Task: estimate the transition-state theory on r2SCAN+rVV10 result for one H2O molecule in organosilicate glass (SiCOH) with one methyl group to three Si (modelled as Si30C10O55H30) (at one cell's bottleneck, centred 1.13 Å from the nearest atom of the undisturbed glass, closest contact H to O 1.84 Å) (remark: not checked against measurements; the glass is a bond-switching model; uncertain by an order of magnitude or more; a real film may be far more permeable).
Answer: log_10 of the 200 °C dilute-gas permeability through that cell, expressed in mol s⁻¹ m⁻¹ Pa⁻¹ -16.9 and log_10 of the 400 °C dilute-gas permeability through that cell, expressed in mol s⁻¹ m⁻¹ Pa⁻¹ -16.3

Task: estimate the HSE06 on r2SCAN geometries result for a Ga atom (with a share of the trapped electrons; neighbours O at 1.85, 1.89 and 1.92 Å; nearest metal Ga at 2.51 Å; 1.54 Å from the defect) at an O vacancy (charge 0; the missing O was bonded to 1 In and 2 Ga; nearest metals Ga at 1.5 Å, Ga at 1.6 Å, In at 2.7 Å, Zn at 3.3 Å and In at 3.5 Å) in amorphous In-Ga-Zn oxide (In:Ga:Zn = 1:3:2) (remark: such values missed their lab check; a learned potential made the glass).
Answer: gallium-71 quadrupolar coupling C_Q 23.9 MHz and electric field gradient asymmetry parameter 0.78

Task: estimate the ωB97M-V//ωB97X-D3(BJ) result for the reaction SiHFCl⁺(g) → SiHCl⁺(g) + F(g) (remark: not checked against measurements).
Answer: D(0 K) 6.19 eV

Q: What does HSE06 on r2SCAN geometries give for an O atom (bonded to 4 In; 3.86 Å from the defect) at interstitial H (charge -1; as a hydroxyl; nearest metals Zn at 2.5 Å, In at 2.5 Å, In at 2.5 Å, In at 2.7 Å and Zn at 2.9 Å) in a-InGaZnO (In:Ga:Zn = 4:2:3) (remark: such values missed their lab check; a learned potential made the glass; it may ionize in a larger cell; metals trap two of the electrons, and in HSE06 such forms are almost never as stable as charge +1)?
A: The ¹⁷O quadrupole coupling constant (C_Q) is -2.97 MHz.

Q: What does optB88-vdW//rev-vdW-DF2 give for SiClF₂* on Si-terminated TiSi₂(021) (C49 phase, cell with a < c < b) (remark: the same calculation in rev-vdW-DF2 missed its lab check)?
A: The formation energy referenced to gas-phase HF, SiH₄, HCl and H₂ is -4.20 eV.

Q: What does hybrid DFT (HSE06) give for the (As_N + V_Ga) complex in hexagonal GaN (spin magnetic moments of 0 and 1 μB in charge states -1 and -2, respectively) (remark: the same atoms are lower as another defect; one charge is never the lowest (negative U))?
A: The double acceptor level (-1/-2) above Ev is 2.50 eV and the double acceptor level (-1/-2) below Ec is 0.71 eV.

Task: estimate the optB88-vdW//rev-vdW-DF2 result for Mo(PF₃)₃ adsorbed on the Mo(110) surface (remark: the same calculation in rev-vdW-DF2 missed its lab check).
Answer: reaction energy to form it from solid molybdenum and gaseous HF, PH₃ and H₂ -7.90 eV

Q: What does DFT (PBEsol) give for wurtzite AlN with Ga on 12.5% of the cation sites and Y on 12.5% of the cation sites (stress-free, one quasi-random Al36Ga6Y6N48 cell) (remark: the same calculation in r2SCAN+rVV10 missed its lab check)?
A: The εxx^∞ (x ⊥ c) is 5.18 and the ion-clamped dielectric constant parallel to c is 5.34.

Task: estimate the r2SCAN+rVV10 result for tetrakis(dimethylamido)hafnium adsorbed on a full inhibitor layer of benzotriazole (bound by benzotriazole → C6H4N3* + ½ H2; 4.7 per nm²) on pristine Cu(111) (1.48 nm² of surface per supercell).
Answer: shortest Hf–H distance between the molecule and an inhibitor (Hf in the molecule, H in the inhibitor) 3.10 Å, Hf height of the precursor above the pristine layer's top heavy atom 3.7 Å and Bader net charge of the adsorbate 0.01 e

Task: estimate the DFT (r2SCAN) result for an H atom (neighbours Ga at 1.59 Å (which has 3 O), Zn at 1.72 Å (4 O); nearest O at 2.29 and 2.48 Å) at an O vacancy holding one H (charge 0; as H on metal; the missing O was bonded to 1 Ga and 3 Zn; nearest metals Zn at 1.6 Å, Zn at 1.7 Å, Zn at 1.8 Å, Zn at 3.5 Å and Zn at 3.5 Å) in a-InGaZnO (In:Ga:Zn = 1:3:6) (remark: not checked against measurements; a learned potential made the glass; this form is never the stable one in HSE06).
Answer: isotropic hyperfine coupling a_iso(¹H) 17.7 MHz, ¹H A-tensor principal value (smallest by absolute value) 16.2 MHz, ¹H HFCC (intermediate-magnitude principal component) 16.4 MHz and principal value of A(¹H) with the largest magnitude 20.3 MHz

Q: What does DFT (r2SCAN) give for wurtzite AlN with Sr on 25% of the cation sites and Zr on 25% of the cation sites (stress-free, one quasi-random Al24Sr12Zr12N48 cell) (remark: not checked against measurements)?
A: The lattice constant a is 3.473 Å and the c-axis length is 5.276 Å.

Task: estimate the HSE06 ΔSCF on r2SCAN+rVV10 geometries result for a Si atom (in Cl2Si; bonded to 2 Cl, and to O and Al of the surface) of reacted SiCl2 (turned into Cl2HOSi (with OH from the slab, on Al)) on amorphous Al₂O₃ with 7.2 OH groups/nm² (at a coverage of 0.90/nm²) (remark: its lab check passed, but had no case like this; one small patch, and a learned potential made the glass; the surface is metastable, as it has a lower form; other products may be lower).
Answer: Si 2p3/2 XPS peak position on a binding-energy scale zeroed at the adsorbate-free surface's vacuum level and calibrated with one measured line 106.76 eV

Task: estimate the optB86b-vdW result for a bilayer of H-WSTe (S-W-Te from the bottom) on MoSe2 midway between AbA BcB and AbA CaC stacking (stacking sequence read from the bottom up, capital letters denote anions, lattice-matched by strain) (remark: not checked against measurements).
Answer: potential step ΔV (upper minus lower vacuum) 1373.5 mV

Task: estimate the r2SCAN-D4/SMD//B3LYP-D4 with 12 explicit outer waters result for the aqueous equilibrium [Mn(H2O)6]²⁺ + NH2OH ⇌ [Mn(NH2OH)(H2O)5]²⁺ + H2O (ligand, in any protonation state: hydroxylamine) (remark: the same calculation in ωB97M-V/SMD missed its lab check; the method's mean absolute error on like measurements is 1.9 log units).
Answer: log10 K_assoc at T = 25 °C 2.9

Task: estimate the hybrid DFT (HSE06) result for a V_N center in wurtzite AlN (spin magnetic moments of 1 and 0 μB in charge states +2 and +1, respectively).
Answer: double donor level (+2/+1) above Ev 0.94 eV and double donor level (+2/+1) below Ec 4.66 eV

Task: estimate the r2SCAN (VASP) result for B substituting for Ga at the (110) antiphase boundary in GaSb [F4̄3m] (defect charge 0, its bulk site taken as zero) (remark: not checked against measurements).
Answer: site energy ΔE with a coordination shell of 1 Ga and 3 Sb, 1.0 Å from the central plane of the planar defect -0.230 eV, segregation energy at a site with 4 antimony neighbours, 3.3 Å from the fault centre -0.006 eV and segregation energy at a site with 4 antimony neighbours, 5.4 Å from the fault centre -0.015 eV

Task: estimate the hybrid DFT (HSE06) result for oxygen interstitial defect in amorphous In-Ga-Zn oxide of metal composition In:Ga:Zn = 2:1:2 (at a site where it rests at charge 0 as a peroxide ion, with O bonded to Ga at 1.88 Å, Zn at 2.01 Å, and O bonded to In at 2.12 Å, Zn at 2.16 Å, In at 2.50 Å) (remark: a learned potential made the glass; not checked against measurements, and a related check on crystals missed; one site in one model).
Answer: transition level (0/-2) above Ev 1.58 eV

Q: What does LAK + Boltzmann transport with a constant relaxation time give for Cu₄Sc₃Si₄ [Immm] (crystal structure from r²SCAN, cell edges a, b, c in order of increasing length) (remark: the same calculation in r2SCAN missed its lab check on Hall coefficients for a constant mean free path; a component's sign depends on the scattering that is assumed; so anisotropic that a polycrystal's value can lie far from the mean)?
A: The low-field Hall coefficient R0 for H ∥ a at T = 295 K is 4.63 ×10⁻¹⁰ m³/C, the low-field ordinary Hall constant at 295 K for a field applied along the b direction (positive if hole-like) is -2.06 ×10⁻¹⁰ m³/C, the ordinary Hall resistivity per unit field ρH/B at 295 K for weak B along c (negative for electron-like conduction) is 10.6 ×10⁻¹⁰ m³/C and the orientation-averaged normal Hall coefficient at 295 K (low field, negative for n-type conduction) is 4.40 ×10⁻¹⁰ m³/C.

Task: estimate the RPBE ΔSCF on r2SCAN+rVV10 geometries result for an O atom (bonded to C, and to 2 Ru of the surface; accepting an H bond from O) of intact adsorbed hexafluoroacetylacetone (enol) on Ru(0001) slab with an ordered (2×2) overlayer of O adatoms in threefold hcp positions (¼ monolayer) (at a coverage of 0.99/nm²) (remark: its lab check passed, but had no case like this).
Answer: BE(O 1s) relative to the Fermi edge with single-line experimental calibration 530.87 eV

Task: estimate the PBE0-D3(BJ)//ωB97X-D3(BJ) result for the gas-phase dissociative ionization e⁻ + ZnEt(iBu) → ZnEt⁺ + iBu + 2 e⁻ (remark: not checked against measurements).
Answer: 0 K thermochemical limit for the reaction 9.77 eV

Task: estimate the r2SCAN+rVV10 result for a shorted capacitor of polar (Pca21) Hf0.5Zr0.5O2 (001) between W(110) electrodes (8 cation planes thick, ordered alloy, bcc W strained to fit the film, abrupt single-domain model, polarization counted from cubic fluorite, with Nb in place of all the outermost cations and 1/2 O added for each outermost cation at its top interface, polarized away from the top interface) (remark: not checked against measurements).
Answer: out-of-plane polarization at the film center normalized to the bulk value 106 %

Q: What does PBE0-D3(BJ)//ωB97X-D3(BJ) give for the H⁻ + PH₂PH⁺ ion-pair channel of gas-phase P₂H₄ under electron impact (parent molecule: diphosphane) (remark: not checked against measurements)?
A: The 0 K thermochemical limit for the reaction is 10.63 eV.

Q: What does ωB97X-D3(BJ) give for gaseous SiHClBrI (name: bromochloroiodosilane)?
A: The Br–Si–I angle is 110 degrees, the Cl–Si–H angle is 109 degrees, the Cl–Si–I angle is 110 degrees and the H–Si–I angle is 110 degrees.

Task: estimate the PBEsol ΔSCF on HSE06 geometries result for an O atom (bonded to 3 Hf at 2.04 to 2.21 Å; 5.0 Å from the defect's centre; 4.3 Å into the amorphous HfO2 from the interface) at an O vacancy (charge +1; spin moment 1 μB; 1.7 Å into the amorphous HfO2 from the interface) in a stack of a-HfO₂ on a-Al₂O₃ (remark: atoms' shifts narrowly missed their lab check; one small model of the interface; includes a wider rearrangement of the stack; the carrier is trapped on other atoms nearby).
Answer: initial-state term of the O 1s XPS chemical shift, measured from the mean peak position within the amorphous HfO₂ layer of the model without the defect 0.47 eV and total minus initial-state O 1s BE shift, both measured from the mean line inside the amorphous HfO₂ with the defect absent 0.02 eV